{"formula": "ordered SnSe0.5S1.5", "case": "neutral S vacancy in a sheet, simulation box of 36 atoms", "xc": "HSE06@PBE", "remark": "doubtful", "E_vac − E_CBM [eV]": 5.01}